DFT results

Crystal  Symmetry  Case  Theory  Remark  Result
Al₅Ni  P2/m  -  PBEsol  -  density of states within about 0.4 eV of the Fermi level 0.372 states/eV per atom
Hf₅CN₄  I4/m  neutral vacancy on the Hf sublattice (next to 2 C and 4 N), 30-atom simulation cell  LDA  -  density of states within about 0.4 eV of the Fermi level 0.223 states/eV per atom
delta3-MoN  -  Cl atom occupying a N lattice site (site 2 of 2), on 1 of 16 sublattice sites  PBE  -  density of states within about 0.4 eV of the Fermi level 0.434 states/eV per atom
WSiC₂  P3m1  B atom occupying a Si lattice site (site 1 of 3), 11.1% B doping  PBE  -  density of states within about 0.4 eV of the Fermi level 0.334 states/eV per atom
CsCl-type MnPd  -  Zn atom occupying a Mn lattice site, on 1 of 16 sublattice sites  r2SCAN  -  density of states within about 0.4 eV of the Fermi level 0.457 states/eV per atom; spin polarisation near the Fermi level -3.13 %; net spin moment of the cell 4.853 μB; largest spin moment on one atom 4.186 μB
Si₂CGe  P3m1  neutral Si on the Ge site (site 1 of 3), 36-atom simulation cell  PBE  -  density of states within about 0.4 eV of the Fermi level 0.190 states/eV per atom
Ga₃PtY  I4̄m2  neutral Y on the Pt site, 25-atom simulation cell  PBEsol  -  density of states within about 0.4 eV of the Fermi level 0.380 states/eV per atom
NbZrSrBaO₆  F4̄3m  -  PBEsol  doubtful  density of states within about 0.4 eV of the Fermi level 0.193 states/eV per atom
r-Al₂Ti  -  -  SCAN  -  density of states within about 0.4 eV of the Fermi level 0.430 states/eV per atom
ZrHfCo₄SiGe₃  Amm2  -  PBE  -  density of states within about 0.4 eV of the Fermi level 0.721 states/eV per atom; energy of mixing from Co4HfZrSi4 and Co4HfZrGe4 in the Cmmm structure 0.127 meV/atom
Al₄CuRu  R3̄m  neutral Al on the Ru site, 24-atom simulation cell  rev-vdW-DF2  -  density of states within about 0.4 eV of the Fermi level 0.400 states/eV per atom
Al₂NiLi  Fm3̄m  -  PBEsol  -  density of states within about 0.4 eV of the Fermi level 0.249 states/eV per atom